amorphous MoO3, OH coverage 4.1 nm⁻² (native MoOx model), reaction O-H* + Ru(dmpd)2 → O-Ru(dmpd)* + Hdmpd (Ru(dmpd)2 = bis(2,4-dimethylpentadienyl)ruthenium), surface cell area 1.46 nm² | HSE06-D3(BJ)//r2SCAN+rVV10 (remark: r2SCAN+rVV10 missed its lab check on barriers; a structure isn't fully relaxed; from a constrained structure, not a true saddle; includes a surface proton's move; its electronic state is in doubt; one patch of a glass that a learned potential made) | activation energy Ea referenced to the adsorbed state: 1.70 eV
Si(111), with one H on each top Si atom, etch step (*Si)GeHF2 + HF(g) → *SiH + GeHF3(g) (HF breaking the last Ge-Si back bond), 1.15 nm² cell | RPBE//r2SCAN+rVV10 (remark: r2SCAN+rVV10 missed its lab check on barriers) | forward barrier from the adsorbed state: 2.01 eV | ΔE‡ measured from the separated reactants: 1.85 eV | reverse barrier from the adsorbed products: 1.97 eV